DFT results

Crystal & Symmetry & Theory & Calculated band gap [eV] \\
\hline
Na2LiAuTe2 & Pmc21 & G0W0 with spin-orbit coupling & 1.84 \\